Calculated properties

At the r²SCAN level, Hf3Cu4Ge2(21-31) surface (P-62m) shows a specific surface energy of 2.02 J/m2.
According to r²SCAN+rVV10, InAsS (P2_1/m) has a ρ_calc of 5.15 g cm⁻³, an energy relative to competing phases of 32 meV atom⁻¹ and a cohesive energy (E_coh) of 3.41 eV per atom.
According to r²SCAN, Mn9Co8Al18Ge (C2/m) has a largest site-resolved magnetic moment of 3.13 Bohr magnetons, a saturation magnetic polarisation Js of 0.59 T, a spin polarization ratio at the Fermi energy (absolute value) of 15 % and a lowest energy among non-FM spin configurations, referenced to FM of 39 meV per magnetic atom.
According to r²SCAN+rVV10, a neutral Te vacancy in defect chalcopyrite HgIn2Te4 (I-4) (Te-rich) has an E_form of 1.80 eV.
According to r²SCAN, AgIn3As2Te2 (P-4m2) has a K0 of 49 GPa.
According to HSE, NiRuS4 (P2_1/c) has a computed electronic band gap of 1.64 eV.
According to r²SCAN, YTi4N5 (Immm) has a ρ_calc of 5.57 g cm⁻³, an energy relative to competing phases of 132 meV atom⁻¹, a cohesive energy (E_coh) of 6.49 eV per atom and a DOS(EF) of 0.38 per eV per atom.
According to r²SCAN+rVV10, K2PtAs2Se6 (P-3) has a G-modulus of 16 GPa and a Young's modulus (Y) of 41 GPa.
At the r²SCAN+U+rVV10 level, wolframite nickel tungsten oxide shows a G-modulus of 78 GPa and a Young's modulus (Y) of 204 GPa.
According to r²SCAN+rVV10, Y5PS4 (I4/m) has a K0 of 100 GPa.
At the r²SCAN+rVV10 level, SrTi2Bi2O (P4/mmm) shows a largest site-resolved magnetic moment of 0.49 Bohr magnetons, a saturation magnetic polarisation Js of 0.00 T, a spin polarization ratio at the Fermi energy (absolute value) of 0.00 % and a lowest energy among non-FM spin configurations, referenced to FM of -23 meV per magnetic atom.
At the RPBE level, the (20-1) surface of Cu2ZnSiTe2Se2 (C2) shows a ΔE_H (RPBE) of 0.18 eV.
According to r²SCAN+rVV10, Y2AgTe (Cmcm) has a formation energy per atom of -0.93 eV per atom.
According to r²SCAN+rVV10, Tl2SnSe5 (I4/mcm) has a formation energy per atom of -0.34 eV per atom.
At the r²SCAN level, Li4LaPd2(1 1 0) surface (P4_2/mnm) shows a specific surface energy of 0.64 J/m2.
At the r²SCAN level, SrSn2P2 (R-3m) shows a G-modulus of 36 GPa and a Young's modulus (Y) of 85 GPa.